Computed values

MgRh2Ge (P4/mmm)
functional: DFT-r2SCAN
states at the Fermi level: 0.41 per eV per atom

Ca1 Pt1 Sr1 Zn1 (Amm2, orthorhombic)
functional: DFT-r2SCAN
nearest neighbours (Pt–Zn): 2.54 Å
nearest neighbours (Ca–Zn): 3.05 Å
nearest neighbours (Sr–Pt): 3.21 Å